- KYCu₂Sb₂ (P3̄m1): r²SCAN+rVV10 states at Fermi level with spin-orbit coupling 0.19 per eV per atom
- Au₃In₂Bi (Cmcm): DFT (r2SCAN) states at Fermi level with spin-orbit coupling 0.32 per eV per atom
- Sc₂BiS (R3m): DFT (r2SCAN) states at Fermi level with spin-orbit coupling 0.73 per eV per atom
- Gd₂Sc₂Tl₂O (I4/mmm): DFT (r2SCAN) states at Fermi level with spin-orbit coupling 0.21 per eV per atom
- Nb₄W₃Cr (P4/mmm): DFT (r2SCAN) states at Fermi level with spin-orbit coupling 0.72 per eV per atom, cohesive energy with spin-orbit coupling 6.42 eV/atom
- Sr₂NiRh₃Sb₄ (P4̄m2): DFT (r2SCAN) states at Fermi level with spin-orbit coupling 0.55 per eV per atom
- TaNbPd₆ (Pmm2): DFT (r2SCAN) states at Fermi level with spin-orbit coupling 0.51 per eV per atom
- Mg₂Rh₅B₂Sb (P4/mbm): DFT (r2SCAN) states at Fermi level with spin-orbit coupling 0.36 per eV per atom
- Ag₅Au₂Zn₄ (C2/m): DFT (r2SCAN) states at Fermi level with spin-orbit coupling 0.24 per eV per atom
- Sr₂IrPt₃Si₄ (P4̄m2): DFT (r2SCAN) states at Fermi level with spin-orbit coupling 0.35 per eV per atom
- Cr₂CoIr (P4/mmm): DFT (r2SCAN) states at Fermi level with spin-orbit coupling 0.98 per eV per atom, cohesive energy with spin-orbit coupling 4.52 eV/atom
- MnSnO₄ (I4̄m2): r²SCAN+U states at Fermi level with spin-orbit coupling 0.017 per eV per atom